Simulation summary

TaNb₄Ir₅ intermetallic (P4/mmm, No. 123) | r2SCAN | volume: 15.8 Å³ per atom
ScMgAu4 (C2/m) | r2SCAN | volume: 18.0 Å³ per atom
Sc₂VAl₃ intermetallic (R-3m, No. 166) | r2SCAN | volume: 18.2 Å³ per atom
MgAg₃Au₂ intermetallic (Cmmm, No. 65) | r2SCAN | volume: 17.4 Å³ per atom
Hg₂(H₂S)(SH) (P1, No. 1) | r2SCAN+rVV10 | volume: 19.7 Å³ per atom
IrZn₃ intermetallic (I4/mmm, No. 139) | r2SCAN | volume: 13.6 Å³ per atom
potassium lead mercury fluoride (K₂PbHgF₈) (P2/m, No. 10) | r2SCAN | volume: 17.3 Å³ per atom
lanthanum niobium rhodium arsenide (La₂NbRh₄As₃) (P-4m2, No. 115) | r2SCAN | volume: 18.8 Å³ per atom
RbCuPaS3 (Cmcm) | r2SCAN+rVV10 | volume: 24.9 Å³ per atom
FePd4Zn (P4/mmm) | r2SCAN | volume: 14.3 Å³ per atom
lead actinium oxide (Pb₂Ac₂O₇) (Fd-3m, No. 227) | r2SCAN | volume: 16.1 Å³ per atom
thallium zinc chloride (Tl₂ZnCl₄) (P2₁/m, No. 11) | r2SCAN+rVV10 | volume: 27.7 Å³ per atom
BaCuScSe3 (Cmcm) | r2SCAN | volume: 24.1 Å³ per atom
TaWO6 (Fm-3m) | r2SCAN | volume: 14.4 Å³ per atom
YNiRh₂ intermetallic (R-3m, No. 166) | r2SCAN | volume: 16.1 Å³ per atom
Ba2PtAg (P21/m) | r2SCAN | volume: 32.4 Å³ per atom